DFT results

DFT (r2SCAN) run on Ni_Co at the Σ11 (113)[11̄0] symmetric tilt grain boundary in CaF2-type CoSi₂, most open Co substitutional site, solute coverage 1/0.94 nm⁻² (remark: not checked against measurements) finished: E_seg vs. substitutional solute in bulk CoSi₂ (E_seg < 0: segregation favored) = 0.31 eV